First-principles data

The etch step (*O)3Si(OH) + HCl(g) + H2O(g) → (*O)3SiCl + H2O(g) + H2O(g) (HCl replacing OH, with H2O as the proton's relay) on OH-covered amorphous SiO2 (4.1 nm⁻²) (reactant-state bonds at one Si centre: r(Si–O) = 1.59/1.61/1.64/1.65 Å, cell area = 1.45 nm²) was studied in ωB97M-V//r²SCAN+rVV10 with a CCSD(T) cluster correction (remark: not checked against measurements; one patch of a glass that a learned potential made; one site of one small amorphous model; the surface is metastable, as it has a lower form), where its reaction energy (from the separated reactants to the separated products) equals 0.48 eV, its reaction energy (from the separated reactants to the adsorbed products, before desorption) equals -0.22 eV and its desorption energy of both gaseous products equals 0.70 eV.
Within rev-vdW-DF2//r²SCAN+rVV10, the etch step *W + *F → WF(g) (the W is an adatom, and takes F from the terrace) on W(110) with a terrace F coverage of 0.9 nm⁻² (1.13 nm² slab cell) (remark: not checked against measurements; the open-shell product is less sure) is found to have a reaction energy (to the separated products) of 6.83 eV and a desorption energy of the gaseous product (from its lowest adsorbed form found) of 7.46 eV.
The reaction [C6H5O]* + MoCl5 → Cl* + [C6H5O]MoCl4 at a full inhibitor layer of phenol (bound by phenol + OH* → C6H5O* + H2O; 3.6 per nm²), less one molecule per cell, on amorphous Al2O3 with 7.2×10¹⁴ OH/cm² (in-plane cell area 1.11 nm²) was studied in r²SCAN+rVV10 (remark: not checked against measurements; one patch of a glass that a learned potential made; the separated products may be too high; the slab has a lower form), where its reaction energy (from the separated reactants to the separated products) equals 0.17 eV.
Within RPBE//rev-vdW-DF2, the reaction TiF* + H* → Ti* + HF* on Si/Ti-terminated C54-TiSi2(131) (axes a < b < c) (remark: this method puts whole depositions too far uphill) is found to have a reaction energy (each species adsorbed separately) of 1.86 eV.
Within optB88-vdW//r²SCAN+rVV10, the reaction C5H9O2* + H* → tBuCOOH at a full inhibitor layer of pivalic acid (bound by tBuCOOH + OH* → C5H9O2* + H2O; 3.3 per nm²) on amorphous HfO2 with 6.7 OH per nm² (1.19 nm² cell) (remark: r2SCAN+rVV10 missed its lab check on layers' densities and losses; one patch of a glass that a learned potential made) is found to have a reaction energy (to the separated products) of 2.46 eV.
The reaction Si-H* + SiMe3(NMe2) → Si-SiMe3* + HNMe2 (SiMe3(NMe2) = (dimethylamino)trimethylsilane) on (0001)-oriented 4H-SiC whose topmost Si atoms each carry one chemisorbed H (in-plane cell area 0.98 nm²) was studied in optB88-vdW//r²SCAN+rVV10 (remark: not checked against measurements; on the hexagonally stacked one of this polytype's two terraces), where its reaction energy (from the separated reactants to the adsorbed products) equals 0.33 eV, its reaction energy (from the separated reactants to the separated products) equals 0.73 eV and its desorption energy of the gaseous product equals 0.40 eV.
The reaction RuO4 → RuO3* + O* at a full inhibitor layer of ethanethiol (bound by EtSH → C2H5S* + ½ H2; 6.3 per nm²) on Ru(0001) (clean surface) (in-plane cell area 1.57 nm²) was studied in optB88-vdW//r²SCAN+rVV10 (remark: not checked against measurements; the inhibitors move aside, over an unknown barrier), where its reaction energy (from the separated reactants to the adsorbed products) equals -2.41 eV.
The reaction RuCp2 → C10H9Ru* + H* (by C-H scission, on the surface's metal atoms; RuCp2 = bis(cyclopentadienyl)ruthenium) at a full inhibitor layer of aniline (bound by aniline → C6H6N* + ½ H2; 4.5 per nm²), less one molecule per cell, on bare TiN(100) slab (in-plane cell area 1.78 nm²) was studied in optB88-vdW//r²SCAN+rVV10 (remark: not checked against measurements; other bonds change too), where its reaction energy (from the separated reactants to the adsorbed products) equals -0.38 eV.
Within rev-vdW-DF2 on r²SCAN+rVV10 geometries, the reaction Si-CH3 + H2O → Si-OH + CH4 of one molecule with one Si-CH3 bond in amorphous hydrogenated silicon carbonitride (a-SiCN:H) containing 39 at.% hydrogen (Si36N22C28H54 model) (attack on Si bonded to 2 N and 2 C, cleaving one typical 1.87 Å bond to C that carries 3 H and 1 Si, at 110°, 111° and 113° to that bond) (remark: the same calculation in r2SCAN+rVV10 missed its lab check on reaction energies; the glass is a bond-switching model) is found to have a reaction energy (from the free gas and the empty glass, with the by-product removed to the gas, negative if favourable) of -1.08 eV.
The reaction Hf(NMe2)4 → Hf(NMe2)3* + NMe2* (Hf(NMe2)4 = tetrakis(dimethylamido)hafnium) on bare CoSi2(111), ending in a Si-Co-Si trilayer (1.10 nm² cell) was studied in RPBE//r²SCAN+rVV10 (remark: not checked against measurements), where its reaction energy (from the separated reactants to the adsorbed products) equals 0.14 eV.
dissociation of adsorbed Si2H6 into 2 adsorbed SiH3 on Mo(110) at an O precoverage of 8.0 nm⁻² (slab cell with a surface area of 1.12 nm²) was studied in rev-vdW-DF2 (remark: not checked against measurements; the layer rearranges into a higher form than its reference, and a lower one may exist; an adsorbate has partly split; an adsorbed state may be short-lived; it may split as it lands), where its reaction energy (each species adsorbed separately) equals -0.39 eV.
the reaction SiH4* + F* → SiH3* + HF* on Mo/Si-terminated tetragonal MoSi2(110) was studied in r²SCAN+rVV10//rev-vdW-DF2 (remark: not checked against measurements), where its reaction energy (each species adsorbed separately) equals 1.02 eV.
The reaction HexSH → SH* + C6H13* (HexSH = hexanethiol) on bare Cu(111) (0.88 nm² cell) was studied in optB88-vdW//r²SCAN+rVV10 (remark: not checked against measurements), where its reaction energy (from the separated reactants to the adsorbed products) equals -1.03 eV.
The etch step *Al + *Br → AlBr(g) (the Al is an adatom, and takes Br from the terrace) on Al(111) with a terrace Br coverage of 0.9 nm⁻² (1.10 nm² slab cell) was studied in RPBE//r²SCAN+rVV10 (remark: not checked against measurements), where its reaction energy (to the separated products) equals 0.48 eV, its reaction energy (to the adsorbed products, before desorption) equals -0.28 eV, its desorption energy of the gaseous product equals 0.76 eV, its reaction energy (to the adsorbed product in its lowest form found) equals -0.67 eV and its desorption energy of the gaseous product (from its lowest adsorbed form found) equals 1.16 eV.
Within optB88-vdW//rev-vdW-DF2, the reaction CH3O* → CH3* + O* on Al/Co-terminated CoAl(110) (remark: not checked against measurements) is found to have a reaction energy (each species adsorbed separately) of -0.61 eV.
The reaction C4H9S* → C4H8 + SH* at a full inhibitor layer of butanethiol (bound by BuSH + OH* → C4H9S* + H2O; 4.1 per nm²) on amorphous MoO3 with 4.1 OH per nm² (a model of molybdenum's native oxide) (1.46 nm² cell) was studied in rev-vdW-DF2//r²SCAN+rVV10 (remark: r2SCAN+rVV10 missed its lab check on layers' densities and losses; may be too low, as electrons probably enter the slab's coarsely sampled conduction band; one patch of a glass that a learned potential made), where its reaction energy (to the adsorbed products) equals 0.99 eV, its reaction energy (to the separated products) equals 1.57 eV and its desorption energy of the gaseous product equals 0.58 eV.
Within RPBE//rev-vdW-DF2, the conversion of adsorbed Mo(NH)I4 to adsorbed Mo(HI)NI3 on Mo/N-terminated β-Mo2N(001) (remark: this method puts whole depositions too far uphill; a pose with a barely broken bond is lower; close to its periodic image, so may depend on the cell's size; a bond is so stretched that an adsorbate may be little more than its pieces) is found to have a reaction energy (each species adsorbed separately) of 1.66 eV.
Within rev-vdW-DF2, the reaction CH2C* + O* → CHC* + OH* on Ni(111) (remark: not checked against measurements) is found to have a reaction energy (each species adsorbed separately) of 0.19 eV.
the reaction CHCCCH2CHC* → CCHCH2CC* + CH* on Ir(111) was studied in r²SCAN+rVV10//rev-vdW-DF2 (remark: not checked against measurements), where its reaction energy (each species adsorbed separately) equals -0.25 eV.
The reaction O-H* + MoF6 → O-MoF5* + HF on β-phase Si3N4(0001) covered by 6.0 OH and 6.0 NH per nm² (in-plane cell area 1.50 nm²) was studied in optB88-vdW//r²SCAN+rVV10 (remark: not checked against measurements; the slab has a lower form), where its reaction energy (from the separated reactants to the adsorbed products) equals -0.42 eV, its reaction energy (from the separated reactants to the separated products) equals -0.28 eV and its desorption energy of the gaseous product equals 0.14 eV.
the reaction AlH2I* → AlHI* + H* on Al-terminated θ-CuAl2(001) was studied in RPBE//rev-vdW-DF2 (remark: this method puts whole depositions too far uphill), where its reaction energy (each species adsorbed separately) equals 0.13 eV.
the surface reaction CHNC(CH3)NC(ads) + O(ads) → CNC(CH3)NC(ads) + OH(ads) on Rh(111) was studied in rev-vdW-DF2 (remark: not checked against measurements), where its reaction energy (each species adsorbed separately) equals -0.04 eV.
Within rev-vdW-DF2, CH2CHC* dissociation to CHCHC* and H* on NiSi(010) with mixed Ni/Si termination (indexed with b < a < c) (remark: not checked against measurements) is found to have a reaction energy (each species adsorbed separately) of 0.17 eV.
Within optB88-vdW//rev-vdW-DF2, the reaction AlH(CH3)2F* + TiF3* → Al(CH3)2F* + TiHF3* on Al-terminated Al3Ti(110) (remark: this method puts whole depositions too far uphill) is found to have a reaction energy (each species adsorbed separately) of -0.43 eV.